P-doped 3C-SiC (F-43m) with 6.25% of the C sites substituted (3.0×10²¹ cm⁻³), periodic array of neutral dopants, at the undoped r2SCAN lattice, no spin-orbit coupling; r2SCAN (remark: not checked against measurements); energy of the lowest split conduction-band-edge level in the doped crystal relative to the undoped edge -0.596 eV; Bloch spectral weight of the lowest-lying level of the split CB edge 32 %; doping-induced shift of the second-lowest level of the split conduction band edge -0.013 eV; CB-edge spectral weight in the 2nd-lowest split level 66 %
amorphous Si3N4 with surface densities of 4.3 NH2 and 4.3 NH per nm², reaction N-H* + RuCp2 → N-Ru(C5H5)* + CpH (RuCp2 = bis(cyclopentadienyl)ruthenium) at a full inhibitor layer of acetic acid (bound by AcOH + NH2* → C2H3O2* + NH3; 4.3 per nm²), less one molecule per cell,, 1.16 nm² cell, gas at 10 Pa; transition-state theory on optB88-vdW//r2SCAN+rVV10 (remark: not checked against measurements; its edge-sharing tetrahedra may be unusually reactive; one patch of a glass that a learned potential made; the slab has a lower form; with estimated vibrations); Arrhenius activation energy of the reaction from the adsorbed state at 250 °C 3.13 eV; log10 of the rate constant from the adsorbed state in s⁻¹ at 250 °C -18.4; log10 of the backward rate constant (s⁻¹) at 250 °C 6.7; log10 of the probability of reaction per gas-surface collision at 250 °C -26.4
decomposition of surface-bound C2H5 to surface-bound CH3 and CH2 on silicon-terminated C54-TiSi2(111); rev-vdW-DF2 (remark: this method missed its lab check); reaction barrier measured from the adsorbed reactant 1.91 eV
aluminum nitride, Al-site vacancy (VAl), net spin 1 μB at charge -2 and 0 μB at charge -3, in a metastable form at charge -2; r2SCAN (remark: other motions may carry the capture; the carrier moves to other atoms on the way, and a lower barrier may exist; such barriers missed their lab check, and real ones can be far lower); Marcus barrier for hole capture in charge state -3 1.36 eV
atomic H adsorbed on fluorinated monoclinic ZrO2(-111), with 18.0 F per nm², coverage 0.75 per nm²; r2SCAN+rVV10 in VASP (remark: not checked against measurements; the surface is metastable, as it has a lower form; a bond of the surface opens); Ead (negative values indicate attraction to the surface) -1.08 eV; adsorption energy relative to ½ H2 1.26 eV
substrate-free film of 10 cation layers cut parallel to (11-20) from a wurtzite-type GaN crystal (P63mc), at +2% biaxial strain, bare; one-shot HSE06 on r2SCAN+rVV10 orbitals and geometries (remark: this method missed its lab check; the k-mesh can miss a band edge); bulk-referenced ionization potential (average of the two surfaces) 6.53 eV
otherwise H-terminated Si(001)-2×1, band of the antisymmetric B-Cl stretch of Cl bonded to B (one mode per cell) at the reacting site after the step BCl3(g) → BCl2* + Cl* (at the two atoms of one dimer (bare Si and bare Si)), 2.4 nm² cell; rev-vdW-DF2 (remark: the product may have lower forms); harmonic frequency 868 cm-1
monoclinic HfO2 in P21/c, interstitial Fe, charge +2, spin 2, about Ci symmetry, nucleus: Fe with 4 O at 1.94 to 1.98 Å and 2 Hf at 2.54 Å, part of the defect and with the most spin; HSE06 (remark: transition-metal guests' couplings missed their lab check; the orbital term is left out, and may be large); ⁵⁷Fe hyperfine coupling constant A1 (principal values A1, A2, A3 in order of increasing magnitude) -5.26 MHz; principal value of A(⁵⁷Fe) with the middle absolute value -9.11 MHz; largest-magnitude principal value of the ⁵⁷Fe hyperfine tensor -23.0 MHz; ⁵⁷Fe Fermi contact hyperfine term due to core spin polarization -29.9 MHz
gas-phase dissociation GeH2(SMe2)⁺ → GeH2⁺ (as loosely held pieces) + Me2S; ωB97M-V//ωB97X-D3(BJ) (remark: not checked against measurements); E_diss at 0 K 2.43 eV
a-In–Ga–Zn–O with cation ratio In:Ga:Zn = 1:3:6, O atom (of a hydroxyl; neighbours Zn at 2.02 Å (which has 5 O), Zn at 2.08 Å (4 O), In at 2.41 Å (3 O); H at 0.976 Å; 0.98 Å from the defect) at interstitial H (charge -1; as a hydroxyl; nearest metals Zn at 2.4 Å, Zn at 2.4 Å, In at 2.6 Å, Zn at 2.7 Å and Zn at 2.7 Å); LAK ΔSCF on r2SCAN geometries (remark: a learned potential made the glass; metals trap two of the electrons, and in HSE06 such forms are almost never as stable as charge +1; without the cell's charged background, about 0.2 eV higher per unit of positive charge); O 1s XPS binding energy shift vs. the mean over O atoms in the defect-free film 1.34 eV
IGZO in No. 10, complex of interstitial F and interstitial F (F_i–F_i), Ga and Zn ordered in rows, charge -1, spin 1/2, about Cs symmetry; HSE06 (remark: this charge is never the stable one); total spin-up minus spin-down population of the F atoms 0.00 electrons; total spin-up minus spin-down population of the Ga atoms -0.01 electrons; total spin-up minus spin-down population of the In atoms 0.00 electrons; total spin-up minus spin-down population of the O atoms 1.00 electrons; total spin-up minus spin-down population of the Zn atoms 0.01 electrons
Nb_Hf in free-standing monolayer 1T-HfS2; dielectric-dependent range-separated hybrid r2SCAN (remark: such values missed their lab check); trap level Et − Ev (+/0) 1.47 eV; trap depth Ec − Et (+/0) 1.58 eV; ε(+1/0) vs. vacuum -6.02 eV; trap level Et − Ev (0/-) 2.12 eV; trap depth Ec − Et (0/-) 0.94 eV; ε(0/-1) vs. vacuum -5.38 eV
process e⁻ + CF3CH=CHCF3 → CF3CHCHCF2⁻ + F (DEA, gas phase), parent molecule: (E)-1,1,1,4,4,4-hexafluoro-2-butene; PBE0-D3(BJ)//ωB97X-D3(BJ) (remark: not checked against measurements); 0 K thermochemical limit for the reaction 3.14 eV
Zn and Si co-doped wurtzite AlN (25% and 25% of cation sites, respectively), stress-free, one quasi-random Al24Zn12Si12N48 cell; PBEsol (remark: the same calculation in r2SCAN+rVV10 missed its lab check); ε∞ perpendicular to c 5.03; ε∞ parallel to c 5.23
antipolar o-Hf0.5Zr0.5O2 (Pbca) with 6.25% Ga cation substitution compensated by 1.56% vacancies on the O sublattice, clamped to the polar phase's (001) plane at 0% biaxial strain, in its own lowest orientation, one quasi-random Hf15Zr15Ga2O63 cell; r2SCAN+rVV10; O effective coordination number 3.4; average bond length lav of O 2.125 Å
amorphous HfSiO4, reaction Hf-O + NH3 → Hf-NH2 + H-O of one molecule with one Hf-O bond, at one 2.16 Å bond picked as typical, with the attacked Hf bonded to 7 O, and the leaving O to 3 Hf at angles of 90° and 147° to the bond; rev-vdW-DF2 on r2SCAN+rVV10 geometries (remark: barely checked against measurements; a learned potential made the glass; other bonds change too; probably about 0.2 eV too low, to judge by coupled cluster on molecules; the search is unsure in glasses with a metal; the attacked bond doesn't fully break); TS energy (relative to the isolated molecule and bare glass) 1.30 eV